Computed values

Compound & Symmetry & System & Method & Volume [Å^3/atom] \\
\hline
AgCu$_{2}$Ga & F$\bar{4}$3m & - & PBE & 14 \\
PdAuAgIn & F-43m & -0.75% biaxial strain in the (111) plane & MACE-MPA-0 (machine-learned potential) & 18 \\